Computed values

Formula & Symmetry & System & Functional & Ionization potential (IP) [eV] \\
\hline
AsNbO4 & P-1 & sheet, 1 layer & r2SCAN+D3(BJ) & 6.71 \\
monoclinic BiAlCa2O6 & P21/c & (010) facet, 11.1 Å slab & DFT-PBEsol & 5.99 \\
orthorhombic PdRa2O3 & Immm & (010) facet, 8.2 Å slab & DFT-PBEsol & 2.76 \\
tetragonal Fr5HF4 & I4/m & (110) facet, 13.7 Å slab & hybrid DFT (HSE06) & 3.69 \\
hexagonal AgSrP & P63/mmc & (11-20) facet, 8.7 Å slab & DFT-PBEsol & 3.56 \\
monoclinic CsSbF4 & C2 & (100) facet, 3.8 Å slab & DFT (r2SCAN) & 7.08 \\
rhombohedral VZnLa2O6 & R-3 & (11-20) facet, 11.1 Å slab & r2SCAN+D3(BJ) & 4.30 \\
Be2HgZnS4 & Cm & (010) surface, 3.7 Å film & DFT-PBEsol & 6.47 \\